{"compound": "orthorhombic Zr5Ge2Sb", "space_group": "#69", "system": "neutral Sb-on-Ge antisite defect (Sb_Ge), 32-atom supercell, referenced to the pure elements", "method": "r²SCAN", "E_form [eV]": 0.38}
{"compound": "rhombohedral HfGe2Si3N8", "space_group": "#166", "system": "neutral Si-on-Ge antisite defect (Si_Ge), 28-atom supercell, referenced to the pure elements", "method": "HSE06", "E_form [eV]": -1.84}
{"compound": "monoclinic TiNb3Hf3C7", "space_group": "#8", "system": "neutral C vacancy (V_C) (site 4 of 7), 42-atom supercell, referenced to the pure elements", "method": "r²SCAN", "E_form [eV]": 0.93}
{"compound": "tetragonal barium thioaluminate (BaAl2S4)", "space_group": "#125", "system": "neutral Al vacancy (V_Al) (site 1 of 2), 28-atom supercell, referenced to the pure elements", "method": "HSE06", "E_form [eV]": 6.19}
{"compound": "La2Ir3CuP4", "space_group": "P-4m2", "system": "neutral Cu-on-La antisite, 30-atom cell, from the pure elements", "method": "HSE06", "remark": "doubtful: it includes the strain energy of another functional's geometry", "E_form [eV]": 5.01}
{"compound": "hexagonal AlNb4C2As", "space_group": "#187", "system": "neutral As-on-Nb antisite defect (As_Nb) (site 2 of 2), 32-atom supercell, referenced to the pure elements", "method": "r²SCAN", "E_form [eV]": 4.12}
{"compound": "orthorhombic NbTa2K3O9", "space_group": "#65", "system": "neutral O vacancy (V_O) (site 2 of 4), 30-atom supercell, referenced to the pure elements", "method": "r²SCAN", "E_form [eV]": 6.10}
{"compound": "SrMgIrGe2", "space_group": "I-4m2", "system": "neutral Ge interstitial, 25-atom cell, from the pure elements", "method": "HSE06", "remark": "doubtful: it includes the strain energy of another functional's geometry", "E_form [eV]": 1.34}